Simulation summary

formula	space group	case	theory	remark	lowest principal value of the saddle's elastic dipole less the ground state's orientation average (positive if it expands the crystal) [eV]	middle principal value of the saddle's elastic dipole less the ground state's orientation average (positive if it expands the crystal) [eV]	highest principal value of the saddle's elastic dipole less the ground state's orientation average (positive if it expands the crystal) [eV]
monoclinic HfO2	P2_1/c	F_{i} diffusion, path: the lowest for long-range travel within one plane, charge -1	GGA-PBEsol	not checked against measurements	6.1	13.7	19.1
β-SiC	-	Fe_{i} diffusion, path: the lowest for long-range travel, charge 0	r²SCAN	not checked against measurements	-6.9	6.5	23.1
baddeleyite (ZrO2)	-	Ti_{i} diffusion, path: the lowest for long-range travel along one line, charge +4	GGA-PBEsol	a rival form or path lies close; not checked against measurements	-7.4	11.1	22.0
sinoite (Si2N2O)	-	Li_{i} diffusion, path: the lowest for long-range travel along one line, charge +1	HSE	not checked against measurements	1.5	4.5	6.6
c-BAs	-	F_{i} diffusion, path: the lowest for long-range travel, charge -1	GGA-PBEsol	a rival form or path lies close; not checked against measurements	-10.6	-0.3	18.0
Si-I	-	Ag_{i} diffusion, path: the lowest for long-range travel, charge +1	GGA-PBEsol	the same calculation in r2SCAN missed its lab check	-0.9	3.6	3.6
wurtzite GaN	P6_3mc	K_{i} diffusion, path: the lowest for long-range travel within one plane, charge +1	r²SCAN	not checked against measurements	-8.0	3.2	4.6
alpha-Al2O3	-	Na_{i} diffusion, path: the lowest for long-range travel within one plane, charge +1	HSE	not checked against measurements	2.2	4.3	20.3
β-Ga2O3	-	Br_{i} diffusion, path: the lowest for long-range travel along one line, charge +1	r²SCAN	not checked against measurements	-9.8	-5.2	3.6
rock-salt MgO	-	O-vacancy-assisted migration of O-site C, path: the lowest for long-range travel, charge 0	HSE	a change of spin could lower the barrier; the supercell may bias an open shell's anisotropy; not checked against measurements	4.8	5.3	17.9
beta-Si3N4	P6_3/m	O_{i} diffusion, path: the lowest for long-range travel along one line, charge 0	HSE	not checked against measurements	-3.4	4.3	8.1